{"formula": "clean Mo(110)", "case": "ordered monolayer of the carboxylic acid C13H23F3O2 (R-COOH → RCOO* + ½ H2, R = 12,12,12-trifluorododecyl), packing density 4.77 molecules/nm², 1 per supercell", "xc": "optB88-vdW on rev-vdW-DF2 geometries", "remark": "not checked against measurements; a carboxylate has bent over, and binds through its carbon too", "reaction energy per molecule (from the uncoated surface and the gas, negative if favourable) [eV]": -3.74}
{"formula": "Al-doped antipolar o-HfO₂ (Pbca), Al on 6.25% of cation sites, 1.56% compensating and 1.56% uncompensated V_O as fractions of O sites", "case": "σ = 0, single SQS configuration, Hf₃₀Al₂O₆₂", "xc": "r²SCAN+rVV10", "remark": "not checked against measurements", "shortest edge of the pseudocubic cell [Å]": 4.980, "middle edge of the pseudocubic cell [Å]": 5.013, "longest edge of the pseudocubic cell [Å]": 5.185}
{"formula": "unimolecular decomposition of TiCl₃Br(g) to TiCl₂Br(g) and Cl(g)", "xc": "ωB97M-V//ωB97X-D3(BJ)", "remark": "not checked against measurements; unsure, as CCSD(T) disagrees", "bond dissociation energy at 0 K [eV]": 3.61}
{"formula": "tetragonal polymorph of HfO₂ (P42/nmc)", "case": "unstrained", "xc": "r²SCAN+rVV10", "effective coordination number of Hf": 6.6, "mean bond length of Hf [Å]": 2.140, "effective coordination number of O": 3.3, "mean bond length of O [Å]": 2.140}
{"formula": "B-diniobium pentoxide", "sg": "C2/c", "case": "Si(O) defect, 8f Wyckoff site, 2 Nb neighbours, mean distance 1.94 Å", "xc": "r²SCAN with HSE06 band edges", "remark": "a charge may not be stable; an unsure finite-size correction; the host's gap is unsure", "transition level above valence band (+6/+4) [eV]": 3.56, "transition level below conduction band (+6/+4) [eV]": 0.50}
{"formula": "aqueous half-reaction [MoO2Cl2(H2O)2] + H⁺ + e⁻ ⇌ [MoOCl2(OH)(H2O)2]", "xc": "ωB97M-V/SMD//B3LYP-D4 with 12 explicit outer waters", "remark": "the method's mean absolute error on like measurements is 0.19 V", "standard reduction potential vs SHE [V]": 0.70}
{"formula": "low-density amorphous structure of InGaZnO₄ at 5.53 grams per cubic centimetre", "case": "In atom (with a share of the trapped electrons; neighbours O at 2.19, 2.20 and 2.22 Å; nearest metal In at 2.98 Å; 2.71 Å from the defect) at interstitial H (charge -1; as a hydroxyl; nearest metals Zn at 2.5 Å, Ga at 2.6 Å, In at 2.7 Å, Zn at 2.8 Å and Ga at 3.0 Å)", "xc": "LAK ΔSCF on r²SCAN geometries", "remark": "not checked against measurements; a learned potential made the glass; the structure isn't a minimum in HSE06; metals trap two of the electrons, and in HSE06 such forms are almost never as stable as charge +1; includes a lasting rearrangement of the glass; without the cell's charged background, about 0.2 eV higher per unit of positive charge", "core-level In 3d binding-energy shift (relative to its element's mean in the defect-free film) [eV]": 0.42}
{"formula": "hydrogenated amorphous silicon carbonitride (a-SiCN:H, 39 at.% H, Si₃₆N₂₂C₂₈H₅₄ cell)", "case": "reaction Si-C + HF → Si-F + H-C of one molecule with one Si-C bond, one bond of length 1.89 Å, chosen for low product energy, between the attacked Si (bound to 1 H, 1 N and 2 C) and the departing C (bound to 1 H and 3 Si, at 90°, 110° and 146° to the bond)", "xc": "rev-vdW-DF2 on r²SCAN+rVV10 geometries", "remark": "not checked against measurements; the glass is a bond-switching model", "energy of the molecule beside the bond before it reacts (relative to the free gas and the empty glass) [eV]": -0.32}
{"formula": "fluorine-passivated Si(100)-2×1 surface with one fluorine atom on each dimer atom", "case": "etch step (*Si)2SnF2 + HF(g) → (*Si)SnF3 + *SiH (HF breaking the Sn-Si back bond; once the site has reacted with 1 F2; Sn in place of the reacting Si atom), simulation cell of 1.18 nm²", "xc": "RPBE//r²SCAN+rVV10", "remark": "not checked against measurements", "adsorption energy before reaction (negative if bound) [eV]": 0.01, "reaction energy (from the separated reactants to the product) [eV]": 0.22}
{"formula": "a-In–Ga–Zn–O with cation ratio In:Ga:Zn = 2:1:3", "case": "Zn atom (bonded to 4 O; 3.04 Å from the defect) at interstitial H (charge -1; as H on metal; nearest metals Zn at 1.7 Å, In at 2.0 Å, Zn at 3.0 Å, In at 3.0 Å and Zn at 3.5 Å)", "xc": "r²SCAN", "remark": "such values missed their lab check; a learned potential made the glass; usually not the lowest form at this charge", "quadrupole coupling C_Q of ⁶⁷Zn [MHz]": -33.4, "field-gradient asymmetry η": 0.36}
{"formula": "reaction Co(CO)₂(NO)(g) → Co(CO)(NO)(g) + CO(g)", "xc": "PBE0-D3(BJ)//ωB97X-D3(BJ)", "remark": "not checked against measurements", "bond dissociation energy at 0 K [eV]": 1.45}
{"formula": "β-gallium sesquioxide", "case": "C(O)-Ti(Ga) associate, charge -1, at a 4-fold site of O and a 6-fold site of Ga, C1 symmetry, atom: the defect's C, with 3 Ga and 1 Ti as neighbours", "xc": "r²SCAN", "single-atom (Einstein) wavenumber (stiffest axis, with all other atoms held) [cm-1]": 886, "single-atom (Einstein) wavenumber (middle axis, with all other atoms held) [cm-1]": 671, "single-atom (Einstein) wavenumber (softest axis, with all other atoms held) [cm-1]": 599}
{"formula": "the reaction WOF4* + SiH3* → WOF3* + SiH3F* on Si-terminated tetragonal WSi2(112)", "xc": "r²SCAN+rVV10//rev-vdW-DF2", "remark": "this method puts whole depositions too far uphill", "reaction energy (each species adsorbed separately) [eV]": -1.40}
{"formula": "neutral F atom interacting with a neutral Ca atom in vacuum", "case": "b = 0 trajectory on the lowest electronic state found, as a function of relative translational energy", "xc": "scalar-relativistic LDA", "remark": "not checked against measurements", "distance of closest approach (at 1000 eV) [Å]": 0.3704, "distance of closest approach (at 3000 eV) [Å]": 0.2274}
{"formula": "gas-phase reaction Ge(EtCp)2 → Ge(EtCp) + EtCp", "xc": "CCSD(T)//PBE0-D3(BJ)", "remark": "not checked against measurements", "bond dissociation enthalpy at 298 K [kJ/mol]": 269.8}
{"formula": "neutral H atom interacting with a neutral Sr atom in vacuum", "case": "lowest-energy state found, with respect to the isolated atoms", "xc": "scalar-relativistic PBE0", "remark": "not checked against measurements", "interaction energy (0.25 Å apart) [eV]": 502.1, "interaction energy (0.3 Å apart) [eV]": 344.1, "interaction energy (0.35 Å apart) [eV]": 248.9, "interaction energy (0.4 Å apart) [eV]": 186.1, "interaction energy (0.45 Å apart) [eV]": 141.6, "interaction energy (0.5 Å apart) [eV]": 108.8}
{"formula": "the aqueous cleavage of the Si-N bond of Si(NH2)3-NHSi(CH3)3 (a cluster model of SiCN) by H3PO4", "case": "3 further explicit waters, etchant at 1 mol/L, associative path", "xc": "r²SCAN-D4/SMD//B3LYP-D4", "remark": "this method missed its lab check", "Gibbs energy of the reactant complex relative to the separated reactants (25 °C) [kJ/mol]": -31.2, "Gibbs energy of the first transition state relative to the separated reactants (Si-O forms, 25 °C) [kJ/mol]": -6.3, "Gibbs energy of the first intermediate relative to the separated reactants (adduct, 25 °C) [kJ/mol]": -19.9, "Gibbs energy of the second intermediate relative to the separated reactants (adduct, 25 °C) [kJ/mol]": -55.0, "Gibbs energy of the third intermediate relative to the separated reactants (adduct, 25 °C) [kJ/mol]": -70.9, "Gibbs energy of the fourth transition state relative to the separated reactants (H transfer, 25 °C) [kJ/mol]": -67.4}
{"formula": "oxidation of the Si–H bond in the silicon cluster model Si(SiH₃)₃–H by peracetic acid in water", "case": "oxidation by a one-step mechanism, 1 mol dm⁻³ etchant, 3 explicit water molecules added", "xc": "B3LYP-D4/C-PCM", "remark": "this method missed its lab check; B3LYP-D4 and ωB97M-V disagree, so the saddle may be misplaced", "Gibbs energy rise at 25 °C (between the two points that set ωB97M-V's barrier) [kJ/mol]": 102.2}
{"formula": "CuBe", "sg": "Pm3̄m", "case": "APB on (110), R = 1/2[11̄1]", "xc": "PBEsol on r²SCAN geometries", "remark": "the same calculation in r2SCAN missed its lab check", "fault energy [mJ/m²]": 321}
{"formula": "GeH₂(OH)-SnH₃ cluster model of GeSn in the second intermediate state of germanium–tin bond scission by HF₂⁻ in water", "case": "3 further explicit waters, etchant at 1 mol/L, direct path with no adduct; at this point: with the bond broken and a new group on the center", "xc": "B3LYP-D4/C-PCM", "Ge-Sn distance (bond to the leaving group) [Å]": 4.669}
{"formula": "Si–O bond cleavage in Si(OH)₃-OZr(OH)₃ (zirconium silicate cluster model) by HF₂⁻ in aqueous solution", "case": "with 3 extra explicit water molecules and 1 M etchant, via an associative route", "xc": "ωB97M-V/C-PCM//B3LYP-D4", "remark": "this method missed its lab check; the change with temperature is unreliable; the metal has fewer neighbors than in many solids, so may react far more easily than its film; the metal may hold too few waters; forms with a further bridge, which can be much lower, were left out", "log10 of the Eyring rate per bond in s⁻¹ (80 °C, 1 mol/L of etchant)": 6.3}
{"formula": "rutile SnO2", "sg": "P42/mnm", "case": "Fe on Sn's site, charge +1, spin 3/2, about D2h symmetry, nucleus: Sn with 6 O at 2.06 to 2.08 Å, 5.74 Å from the atom with the most spin, mean of 8 alike", "xc": "HSE06", "remark": "the ground state is unsure; the isotropic part lacks core polarization", "principal ¹¹⁹Sn hyperfine value (smallest in size) [MHz]": -2.94, "principal ¹¹⁹Sn hyperfine value (middle in size) [MHz]": -3.13, "principal ¹¹⁹Sn hyperfine value (largest in size) [MHz]": -3.38}
{"formula": "h-BN-like AlN constrained to flat layers with 25% cation-site In forming continuous columns along [0001]", "case": "unstrained Al₃₆In₁₂N₄₈ supercell", "xc": "PBEsol", "remark": "the same calculation in HSE06 missed its lab check", "calculated band gap (counting any defect levels) [eV]": 1.66}
{"formula": "one Mo atom on free-standing monolayer 1H-WS2 with one S vacancy in the upper face", "case": "where it lands from below", "xc": "r²SCAN+rVV10", "remark": "this method missed its lab check", "height above the sheet's mid-plane [Å]": -3.01}